Compound  Symmetry  Case  Functional  Result
CaMnZn2(100) surface  P4/nmm, No. 129  4.0 Å thick layer  LDA  net moment 0.80 μB/atom
B2CoFe  Amm2, No. 38  -  PBE  volume 7.9 Å³/atom